Simulation summary

transition-state theory on r2SCAN-D4//PBE0-D3(BJ) run on the gas-phase reaction Ge(NEt2)2 → Ge(NHEt)(NEt2) + C2H4 (remark: not checked against measurements) finished: log10 of the first-order rate coefficient at the high-pressure limit, in s⁻¹, at 200 °C = -15.1, log10 of the first-order rate coefficient at the high-pressure limit, in s⁻¹, at 300 °C = -10.1, log10 of the first-order rate coefficient at the high-pressure limit, in s⁻¹, at 400 °C = -6.6
transition-state theory on CCSD(T)//PBE0-D3(BJ) run on gas-phase reaction PH2(OiPr) → PH3 + Me2CO (remark: not checked against measurements) finished: log10 of the first-order rate coefficient at the high-pressure limit, in s⁻¹, at 200 °C = -21.6, log10 of the first-order rate coefficient at the high-pressure limit, in s⁻¹, at 300 °C = -15.5, log10 of the first-order rate coefficient at the high-pressure limit, in s⁻¹, at 400 °C = -11.2
transition-state theory on PBE0-D3(BJ) run on gas-phase reaction BMe2(NEtMe) → BMe2(NHMe) + C2H4 (remark: not checked against measurements) finished: log10 of the first-order rate coefficient at the high-pressure limit, in s⁻¹, at 200 °C = -24.2, log10 of the first-order rate coefficient at the high-pressure limit, in s⁻¹, at 300 °C = -17.6, log10 of the first-order rate coefficient at the high-pressure limit, in s⁻¹, at 400 °C = -12.9
transition-state theory on ωB97M(2)//PBE0-D3(BJ) run on the gas-phase reaction BMe2(OEt) → BMe2(OH) + C2H4 (remark: not checked against measurements) finished: log10 of the first-order rate coefficient at the high-pressure limit, in s⁻¹, at 200 °C = -16.4, log10 of the first-order rate coefficient at the high-pressure limit, in s⁻¹, at 300 °C = -11.2, log10 of the first-order rate coefficient at the high-pressure limit, in s⁻¹, at 400 °C = -7.4